AlY in Pm-3m, (110) surface, 12.6 Å film | r2SCAN | average DOS within approximately ±0.2 eV of the Fermi level 0.455 states/eV per atom
MgSc4AgZn2 in R-3m, (11-20) surface, 7.2 Å film | HSEsol | average DOS within approximately ±0.2 eV of the Fermi level 0.809 states/eV per atom
Ta2W3Mo4 intermetallic in P-3m1, (11-20) surface plane, 4.5 Å slab | PBEsol | average DOS within approximately ±0.2 eV of the Fermi level 0.938 states/eV per atom
La5Ag4Sn intermetallic in P4/mmm, (101) surface plane, 14.6 Å slab | vdW-DF3-opt1 | average DOS within approximately ±0.2 eV of the Fermi level 1.025 states/eV per atom
PdAgF4 (palladium silver fluoride) in C2/m, (100) surface plane, 10.7 Å slab | SOGGA | average DOS within approximately ±0.2 eV of the Fermi level 0.355 states/eV per atom
Pt3B2 (platinum boride) in R-3c, (10-10) surface plane, 5.1 Å slab | HSE06 (remark: doubtful) | average DOS within approximately ±0.2 eV of the Fermi level 0.238 states/eV per atom
VNiGe in P21/m, (010) surface, 4.0 Å film | r2SCAN+rVV10 | average DOS within approximately ±0.2 eV of the Fermi level 0.765 states/eV per atom
Pt2B, (10-11) film, about 10 Å thick, with Ni for the outermost Pt | HSE06 | average DOS within approximately ±0.2 eV of the Fermi level 0.280 states/eV per atom
Zr4Al intermetallic in I4/m | PBEsol | average DOS within approximately ±0.2 eV of the Fermi level 1.234 states/eV per atom
ZrCo2As2 (zirconium cobalt arsenide) in P4/nmm, (100) surface plane, 7.9 Å slab | MS0 | average DOS within approximately ±0.2 eV of the Fermi level 0.342 states/eV per atom | spin polarization near EF 7.03 % | maximum local spin moment 1.370 μB
SrIrSi (strontium iridium silicide) in P4/nmm | HSEsol | average DOS within approximately ±0.2 eV of the Fermi level 0.406 states/eV per atom
V5Mn6Ge (vanadium manganese germanide) in Cmmm, (010) surface plane, 18.1 Å slab | PBEsol (remark: doubtful) | average DOS within approximately ±0.2 eV of the Fermi level 0.752 states/eV per atom | spin polarization near EF -16.19 % | maximum local spin moment 1.495 μB
TaNb3C2N2 in P-6m2, (11-20) surface, 4.5 Å film | r2SCAN+SOC | average DOS within approximately ±0.2 eV of the Fermi level 0.658 states/eV per atom
UCu2Ge2 (uranium copper germanide) in I4/mmm, (100) surface plane, 4.0 Å slab | PBEsol+SOC | average DOS within approximately ±0.2 eV of the Fermi level 1.500 states/eV per atom | maximum local spin moment 2.109 μB | maximum absolute local orbital moment 2.861 μB
Pu2Ni2Sn intermetallic in P4/mbm | LDA (remark: not the ground state) | average DOS within approximately ±0.2 eV of the Fermi level 3.210 states/eV per atom | spin polarization near EF 82.61 % | maximum local spin moment 4.586 μB
NiVO4 in C2/m, (001) surface, 6.0 Å film | PBEsol | average DOS within approximately ±0.2 eV of the Fermi level 0.201 states/eV per atom | spin polarization near EF -28.62 % | maximum local spin moment 0.813 μB
AgCuAu2Sn2 intermetallic in Cmme, (010) surface plane, 6.6 Å slab | HSEsol (remark: doubtful) | average DOS within approximately ±0.2 eV of the Fermi level 0.243 states/eV per atom
IrPtNi3Al5 intermetallic in P4mm | PBEsol | average DOS within approximately ±0.2 eV of the Fermi level 0.341 states/eV per atom | VRH shear modulus G 76.85 GPa | Young's modulus E in the Hill approximation 203.5 GPa | C11 265.6 GPa | C12 141.0 GPa | C13 173.2 GPa
FeRh2Al3 intermetallic in P4/mmm | HSE06 | average DOS within approximately ±0.2 eV of the Fermi level 0.191 states/eV per atom
FeCoNi3 intermetallic in I4mm, (100) surface plane, 3.7 Å slab | PBEsol | average DOS within approximately ±0.2 eV of the Fermi level 1.424 states/eV per atom | spin polarization near EF -76.23 % | maximum local spin moment 2.825 μB
BaCaZn intermetallic, thin (110)-oriented layer, ~11 Å thick, outermost Ba replaced by Eu | HSE06 | average DOS within approximately ±0.2 eV of the Fermi level 0.776 states/eV per atom | spin polarization near EF 1.59 % | maximum local spin moment 7.029 μB
YScPt2 intermetallic in Fm-3m, (110) surface plane, 7.1 Å slab | HSEsol | average DOS within approximately ±0.2 eV of the Fermi level 0.546 states/eV per atom
Rh8In intermetallic in I4/mmm, (100) surface plane, 8.1 Å slab | r2SCAN | average DOS within approximately ±0.2 eV of the Fermi level 1.687 states/eV per atom
TaCu2Zn3 intermetallic in P4/mmm, (110) surface plane, 4.0 Å slab | r2SCAN+SOC (remark: doubtful) | average DOS within approximately ±0.2 eV of the Fermi level 0.436 states/eV per atom
Mo2Ru3Ni intermetallic in P-6m2, (11-20) surface plane, 6.8 Å slab | PBEsol | average DOS within approximately ±0.2 eV of the Fermi level 1.107 states/eV per atom | spin polarization near EF -5.72 % | maximum local spin moment 0.315 μB
Ti2NbMoC4 (titanium niobium molybdenum carbide) in R-3m, (11-20) surface plane, 7.7 Å slab | HSE06 | average DOS within approximately ±0.2 eV of the Fermi level 0.304 states/eV per atom
ThIrAl intermetallic in P-62m | MS0 | average DOS within approximately ±0.2 eV of the Fermi level 0.565 states/eV per atom
La2Ir intermetallic in P-3m1 | vdW-DF | average DOS within approximately ±0.2 eV of the Fermi level 0.909 states/eV per atom | average vF 3.870 10⁵ m/s
Ti13Ni2 in P-1, (110) surface, 8.3 Å film | LDA | average DOS within approximately ±0.2 eV of the Fermi level 1.418 states/eV per atom
HfZr2N (hafnium zirconium nitride) in R-3m, (11-20) surface plane, 9.6 Å slab | HSE06 | average DOS within approximately ±0.2 eV of the Fermi level 0.697 states/eV per atom
CaMgAuIn intermetallic in C2/m, (110) surface plane, 8.2 Å slab | HSE06 | average DOS within approximately ±0.2 eV of the Fermi level 0.545 states/eV per atom
Ba5O4 (barium oxide) in I4/m, (100) surface plane, 8.7 Å slab | r2SCAN+D3(BJ) | average DOS within approximately ±0.2 eV of the Fermi level 0.400 states/eV per atom